DFT results

Zr₂GeAs (space group R3̄m)
functional: r2SCAN
electrons per atom (filled shells, Zr 4d): 3.0
band centre from the Fermi level (filled shells, Zr 4d): -3.02 eV
electrons per atom (filled shells, Ge 4s): 1.4
band centre from the Fermi level (filled shells, Ge 4s): -9.09 eV
electrons per atom (filled shells, Ge 4p): 3.1
band centre from the Fermi level (filled shells, Ge 4p): -2.82 eV

HgPSe₂S (space group P1̄)
functional: r2SCAN+rVV10
electrons per atom (filled shells, Hg 5d): 9.9
band centre from the valence band top (filled shells, Hg 5d): -6.53 eV
electrons per atom (filled shells, P 3p): 3.0
electrons per atom (filled shells, Se 4p): 4.5
band centre from the valence band top (filled shells, Se 4p): -2.54 eV
electrons per atom (filled shells, S 3p): 4.6

YCoRh2Ga4 (space group R-3m)
functional: r2SCAN
electrons per atom (filled shells, Y 4d): 2.1
band centre from the Fermi level (filled shells, Y 4d): -2.10 eV
electrons per atom (filled shells, Co 3d): 7.9
band centre from the Fermi level (filled shells, Co 3d): -1.91 eV
electrons per atom (filled shells, Rh 4d): 8.4
band centre from the Fermi level (filled shells, Rh 4d): -2.78 eV

bismuth cobalt oxide Bi₄Co₆O₁₉ (space group R3)
functional: r2SCAN+U
electrons per atom (filled shells, Bi 6s): 1.8
band centre from the Fermi level (filled shells, Bi 6s): -8.53 eV
electrons per atom (filled shells, Bi 6p): 1.2
band centre from the Fermi level (filled shells, Bi 6p): -3.79 eV
electrons per atom (filled shells, Co 3d): 6.9
band centre from the Fermi level (filled shells, Co 3d): -3.68 eV

double perovskite Sr₂CaTeO₆
functional: r2SCAN
electrons per atom (filled shells, Te 5s): 0.7
band centre from the valence band top (filled shells, Te 5s): -8.49 eV
electrons per atom (filled shells, Te 5p): 1.2
band centre from the valence band top (filled shells, Te 5p): -4.59 eV
electrons per atom (filled shells, O 2p): 5.2
band centre from the valence band top (filled shells, O 2p): -1.64 eV

rubidium cadmium tin oxide Rb₂CdSnO₄ (space group I4̄)
functional: r2SCAN
electrons per atom (filled shells, Sn 5p): 1.0
band centre from the valence band top (filled shells, Sn 5p): -2.48 eV
electrons per atom (filled shells, O 2p): 5.2
band centre from the valence band top (filled shells, O 2p): -1.35 eV

EuRhIn (space group Pnma)
functional: r2SCAN
electrons per atom (filled shells, Eu 5d): 1.7
band centre from the Fermi level (filled shells, Eu 5d): -2.49 eV
electrons per atom (filled shells, Eu 4f): 6.8
band centre from the Fermi level (filled shells, Eu 4f): -0.35 eV
electrons per atom (filled shells, Rh 4d): 8.5
band centre from the Fermi level (filled shells, Rh 4d): -2.00 eV

rubidium silver zirconium selenide Rb₂Ag₂ZrSe₄ (space group C222)
functional: r2SCAN+rVV10
electrons per atom (filled shells, Rb 4p): 6.0
band centre from the valence band top (filled shells, Rb 4p): -10.96 eV
electrons per atom (filled shells, Ag 4d): 9.8
band centre from the valence band top (filled shells, Ag 4d): -3.59 eV
electrons per atom (filled shells, Zr 4d): 2.9
electrons per atom (filled shells, Se 4p): 4.8

SrRh(BO₃)₂ (space group R3̄)
functional: r2SCAN
electrons per atom (filled shells, Rh 4d): 7.0
band centre from the Fermi level (filled shells, Rh 4d): -2.93 eV
electrons per atom (filled shells, B 2p): 1.0
band centre from the Fermi level (filled shells, B 2p): -5.30 eV
electrons per atom (filled shells, O 2p): 4.9
band centre from the Fermi level (filled shells, O 2p): -3.77 eV

La-Hf-Pd compound LaHfPd₂ (space group P4/mmm)
functional: r2SCAN
electrons per atom (filled shells, La 5d): 2.3
band centre from the Fermi level (filled shells, La 5d): -1.71 eV
electrons per atom (filled shells, La 4f): 0.2
band centre from the Fermi level (filled shells, La 4f): -1.54 eV
electrons per atom (filled shells, Hf 5d): 2.8
band centre from the Fermi level (filled shells, Hf 5d): -2.86 eV

Cu-Zn-In compound Cu₄Zn₈In (space group I4/mmm)
functional: r2SCAN
electrons per atom (filled shells, Cu 3d): 9.8
band centre from the Fermi level (filled shells, Cu 3d): -3.75 eV
electrons per atom (filled shells, Zn 3d): 10
band centre from the Fermi level (filled shells, Zn 3d): -7.99 eV
electrons per atom (filled shells, In 5s): 1.6
band centre from the Fermi level (filled shells, In 5s): -5.70 eV

C₁₄H₁₅ClO₂ (space group P2₁)
functional: r2SCAN+rVV10
electrons per atom (filled shells, Cl 3p): 5.1
band centre from the valence band top (filled shells, Cl 3p): -2.92 eV

Ca2Au4Al5 (space group Fmmm)
functional: r2SCAN
electrons per atom (filled shells, Au 5d): 9.6
band centre from the Fermi level (filled shells, Au 5d): -5.62 eV
electrons per atom (filled shells, Al 3p): 2.6
band centre from the Fermi level (filled shells, Al 3p): -3.57 eV

Cs₂AgAsBr₆ (space group Fm3̄m)
functional: r2SCAN+rVV10
electrons per atom (filled shells, Cs 5p): 6.0
band centre from the valence band top (filled shells, Cs 5p): -7.66 eV
electrons per atom (filled shells, Ag 4d): 9.8
band centre from the valence band top (filled shells, Ag 4d): -3.20 eV
electrons per atom (filled shells, As 4s): 2.0
band centre from the valence band top (filled shells, As 4s): -10.29 eV

Y-Sc compound Y₅Sc (space group P6̄2m)
functional: r2SCAN
electrons per atom (filled shells, Y 4d): 2.1
band centre from the Fermi level (filled shells, Y 4d): -1.00 eV
electrons per atom (filled shells, Sc 3d): 1.6
band centre from the Fermi level (filled shells, Sc 3d): -0.83 eV

La-Rh-Ag compound La₂Rh₂Ag (space group P4/mbm)
functional: r2SCAN
electrons per atom (filled shells, La 5d): 2.1
band centre from the Fermi level (filled shells, La 5d): -2.42 eV
electrons per atom (filled shells, La 4f): 0.2
band centre from the Fermi level (filled shells, La 4f): -1.93 eV
electrons per atom (filled shells, Rh 4d): 8.4
band centre from the Fermi level (filled shells, Rh 4d): -2.18 eV